Sr4MgZnN4 (Cmmm), V_Sr[0] center (site 2 of 2), 30 atoms/cell by DFT (PBEsol) (remark: doubtful: the moment doesn't fit the electron count, so bands are partly filled on this k-mesh) => calculated widest gap in the density of states around E_F 0.329 eV, calculated HOMO-LUMO energy gap ΔE_HL 0.000 eV
HfTiO4 (Pc), V_Hf[0] center, 24 atoms/cell by DFT (PBEsol) (remark: doubtful) => M_tot per cell 4 μ_B
SnO2 (P63mc), sheet, 1 layer by DFT-LDA => calculated energy band gap 2.82 eV; vs measured: bulk SnO2 (rutile, P42/mnm): band gap 3.6 eV (direct, low temperature)
GaAl5N6 (Cm), C_N center (site 6 of 6), x_C = 8.33% by DFT (PBE) (remark: doubtful: the moment doesn't fit the electron count, so bands are partly filled on this k-mesh) => M_tot per cell 0.881 μ_B, largest local magnetic moment (spin contribution) 0.255 μ_B